According to transition-state theory on optB88-vdW//r2SCAN+rVV10 (no better than guessing on published processes), the initial uptake of HfCl4 after the inhibitor (dimethylamino)trimethylsilane (100 Pa; a full layer wherever it stays) on Co(0001), with a full layer of H in fcc hollows versus amorphous SiO2 with 4.1 OH per nm² (precursor pressure at the surface 10 Pa) (remark: r2SCAN+rVV10 missed its lab check on sticking probabilities; first steps on ideal surfaces, not a film's selectivity; one patch of a glass that a learned potential made; the limits are for a further step that takes 1 s or no time; the slab has a lower form; this approach missed its lab check on selectivity; uptake on H-covered Co may be too high; uptake on SiO2 may be too high) has a lower limit of log10 of the uptake rate on H-covered Co over that on SiO2 (150 °C) of -10.3, a lower limit of log10 of the uptake rate on H-covered Co over that on SiO2 (250 °C) of -10.6, a upper limit of log10 of the uptake rate on H-covered Co over that on SiO2 (150 °C) of 1.5 and a upper limit of log10 of the uptake rate on H-covered Co over that on SiO2 (250 °C) of 1.3.